Computed values

## h-BN in P6<sub>3</sub>/mmc, pair made of a C-for-N substitution and a Mg-for-B substitution, charge state 0, C1 symmetry, experimental lattice parameters
HSE06 results
mean distance from C to 2 B neighbours (for the defect's C): 1.470 Å